{"formula": "isolated Ni adatom on clean wurtzite ZnO(10-10)", "xc": "transition-state theory on r2SCAN+rVV10", "remark": "this method missed its lab check on barriers; the adatom is metastable, as it's lower once it enters or rearranges the surface", "surface-diffusion hop rate per path, second-lowest-barrier direction, 25 °C [s⁻¹]": 3e-10, "surface-diffusion hop rate per path, second-lowest-barrier direction, 100 °C [s⁻¹]": 9e-06, "surface-diffusion hop rate per path, second-lowest-barrier direction, 250 °C [s⁻¹]": 1.1, "surface-diffusion hop rate per path, second-lowest-barrier direction, 400 °C [s⁻¹]": 770}
{"formula": "single Al adatom on clean RuO2(110)", "xc": "transition-state theory on rev-vdW-DF2", "remark": "the same calculation in r2SCAN+rVV10 missed its lab check on barriers", "surface-diffusion hop rate per path, second-lowest-barrier direction, 25 °C [s⁻¹]": 7.8e-11, "surface-diffusion hop rate per path, second-lowest-barrier direction, 100 °C [s⁻¹]": 3.7e-06, "surface-diffusion hop rate per path, second-lowest-barrier direction, 250 °C [s⁻¹]": 0.82, "surface-diffusion hop rate per path, second-lowest-barrier direction, 400 °C [s⁻¹]": 760}